surface-hydroxylated m-HfO2(-111) (2.3 OH_t and 2.3 OH_br per nm²), surface Hf atom (bonded to 6 O, and to N of the adsorbate; 1.7 Å below the adsorbate-free surface's top heavy atom; one of 2 alike) beside the adsorbed product of the step O-Hf(NEtMe)3* → O-Hf(NEtMe)(NMeCHMe)* + HNEtMe (earlier: Hf(NEtMe)4 binds at O-H and loses NEtMe as HNEtMe), θ = 0.76 nm⁻² by r2SCAN on r2SCAN+rVV10 geometries (remark: the product may have lower forms; less sure, as electrons probably drifted into a level that the hole pulls down) -> Bader charge of Hf (with the core hole, counting its charge) 2.72 e